DFT results

* hydroxylated (001) surface of monoclinic HfO$_{2}$ with 7.6 bridging OH groups per nm², surface O atom (bonded to 2 Hf, and to Zn of the adsorbate; 0.7 Å below the adsorbate-free surface's top heavy atom; one of 2 alike) beside the adsorbed product of the step O-H* + ZnEt2 → O-ZnEt* + C2H6, surface coverage 0.95 nm⁻²: HSE06 ΔSCF on r2SCAN+rVV10 geometries (remark: its lab check passed, but had no case like this; the product may have lower forms) O 1s binding energy (referenced to the vacuum level of the adsorbate-free surface, calibrated to one measured line) 534.83 eV, binding energy offset of the oxygen 1s photoemission peak from the substrate's own peak -0.48 eV
* α-cristobalite SiO2(101) with 4.9 single silanols per nm², surface O atom (bonded to Si, and to Ru of the adsorbate; 0.3 Å below the adsorbate-free surface's top heavy atom) beside the adsorbed product of the step O-Ru(C5H5)* + H2O + H2O → O-Ru(OH)* + CpH + H2O (earlier: RuCp2 binds at O-H and loses Cp as CpH), coverage 0.61 per nm²: PBEsol ΔSCF on r2SCAN+rVV10 geometries (remark: its lab check passed, but had no case like this; the product may have lower forms) O 1s binding energy (referenced to the vacuum level of the adsorbate-free surface, calibrated to one measured line) 536.55 eV, binding energy offset of the oxygen 1s photoemission peak from the substrate's own peak -1.40 eV
* bare (0001) surface of α-Al$_{2}$O$_{3}$, surface O atom (bonded to 3 Al, and to N of the adsorbate; 0.2 Å below the adsorbate-free surface's top heavy atom) beside intact adsorbed NH, surface coverage 0.73 nm⁻²: PBEsol ΔSCF on r2SCAN+rVV10 geometries O 1s binding energy (referenced to the vacuum level of the adsorbate-free surface, calibrated to one measured line) 537.41 eV, binding energy offset of the oxygen 1s photoemission peak from the substrate's own peak 1.95 eV